formula & symmetry & theory & computed bandgap energy [eV] \\
\hline
Ga$_3$BP$_4$ & I$\bar{4}$2m & M06-SX & 1.92 \\